crystal, case, method, remark, electric quadrupole coupling constant C_Q of the O-17 nucleus [MHz]
amorphous phase of InGaZnO4 (3 K/ps quench), "O atom (bonded to 1 In, 1 Ga and 2 Zn; 2.98 Å from the defect) at an O vacancy (charge +2; the missing O was bonded to 1 In, 1 Ga and 2 Zn; nearest metals Zn at 2.1 Å, Zn at 2.2 Å, Ga at 2.2 Å, In at 2.3 Å and Ga at 2.9 Å)", LAK on r2SCAN geometries, such values missed their lab check; a learned potential made the glass, -1.50